Formula, Symmetry, Case, Theory, Remark, Result
SnS (tin monosulfide), No. 36, p-type carriers, HSE06 with spin–orbit coupling, -, thermopower S with 1e+18 carriers/cm³ at 600 K 534 μV/K; thermopower S with 1e+19 carriers/cm³ at 600 K 338 μV/K; thermopower S with 1e+20 carriers/cm³ at 600 K 170 μV/K; thermopower S with 1e+21 carriers/cm³ at 600 K 84 μV/K
HgC4N2H4Cl2, No. 12, p-type carriers, HSE06 with spin–orbit coupling, -, thermopower S with 1e+18 carriers/cm³ at 600 K 757 μV/K; thermopower S with 1e+19 carriers/cm³ at 600 K 559 μV/K; thermopower S with 1e+20 carriers/cm³ at 600 K 363 μV/K; thermopower S with 1e+21 carriers/cm³ at 600 K 180 μV/K
pyrite-type magnesium fluoride, -, p-type carriers, HSE06 with spin–orbit coupling, "The holes are so heavy that they may hop rather than move in bands, which the calculation assumes", thermopower S with 1e+18 carriers/cm³ at 600 K 894 μV/K; thermopower S with 1e+19 carriers/cm³ at 600 K 695 μV/K; thermopower S with 1e+20 carriers/cm³ at 600 K 497 μV/K; thermopower S with 1e+21 carriers/cm³ at 600 K 300 μV/K
ordered Mg0.5Cd0.5Te0.25Se0.75, No. 5, negative charge carriers (e⁻), r2SCAN with spin–orbit coupling, -, thermopower S with 1e+18 carriers/cm³ at 600 K -363 μV/K; thermopower S with 1e+19 carriers/cm³ at 600 K -178 μV/K; thermopower S with 1e+20 carriers/cm³ at 600 K -56 μV/K
Ba2 Ca1 In2 O6, No. 139, negative charge carriers (e⁻), r2SCAN with spin–orbit coupling, -, thermopower S with 1e+18 carriers/cm³ at 600 K -462 μV/K; thermopower S with 1e+19 carriers/cm³ at 600 K -269 μV/K; thermopower S with 1e+20 carriers/cm³ at 600 K -109 μV/K
clinopyroxene zinc metasilicate, No. 15, p-type carriers, r2SCAN with spin–orbit coupling, -, thermopower S with 1e+18 carriers/cm³ at 600 K 814 μV/K; thermopower S with 1e+19 carriers/cm³ at 600 K 615 μV/K; thermopower S with 1e+20 carriers/cm³ at 600 K 418 μV/K; thermopower S with 1e+21 carriers/cm³ at 600 K 227 μV/K
YOF (yttrium oxyfluoride), No. 14, negative charge carriers (e⁻), HSE06 with spin–orbit coupling, -, thermopower S with 1e+18 carriers/cm³ at 600 K -503 μV/K; thermopower S with 1e+19 carriers/cm³ at 600 K -308 μV/K; thermopower S with 1e+20 carriers/cm³ at 600 K -133 μV/K; thermopower S with 1e+21 carriers/cm³ at 600 K -53 μV/K
Al1 K2 Li1 P2, No. 72, negative charge carriers (e⁻), r2SCAN with spin–orbit coupling, -, thermopower S with 1e+18 carriers/cm³ at 600 K -590 μV/K; thermopower S with 1e+19 carriers/cm³ at 600 K -393 μV/K; thermopower S with 1e+20 carriers/cm³ at 600 K -211 μV/K; thermopower S with 1e+21 carriers/cm³ at 600 K -104 μV/K
C16H16I2O14Zn2, No. 5, negative charge carriers (e⁻), HSE06 with spin–orbit coupling, "The electrons are so heavy that they may hop rather than move in bands, which the calculation assumes", thermopower S with 1e+18 carriers/cm³ at 600 K -720 μV/K; thermopower S with 1e+19 carriers/cm³ at 600 K -522 μV/K; thermopower S with 1e+20 carriers/cm³ at 600 K -322 μV/K; thermopower S with 1e+21 carriers/cm³ at 600 K -104 μV/K
Ba2 La1 O6 Sb1, No. 12, negative charge carriers (e⁻), r2SCAN with spin–orbit coupling, -, thermopower S with 1e+18 carriers/cm³ at 600 K -574 μV/K; thermopower S with 1e+19 carriers/cm³ at 600 K -380 μV/K; thermopower S with 1e+20 carriers/cm³ at 600 K -210 μV/K; thermopower S with 1e+21 carriers/cm³ at 600 K -94 μV/K
changchengite (BiIrS), -, p-type carriers, HSE06 with spin–orbit coupling, -, thermopower S with 1e+18 carriers/cm³ at 600 K 620 μV/K; thermopower S with 1e+19 carriers/cm³ at 600 K 422 μV/K; thermopower S with 1e+20 carriers/cm³ at 600 K 232 μV/K; thermopower S with 1e+21 carriers/cm³ at 600 K 80 μV/K
cubic mercuric fluoride, -, negative charge carriers (e⁻), r2SCAN with spin–orbit coupling, -, thermopower S with 1e+18 carriers/cm³ at 600 K -436 μV/K; thermopower S with 1e+19 carriers/cm³ at 600 K -243 μV/K; thermopower S with 1e+20 carriers/cm³ at 600 K -87 μV/K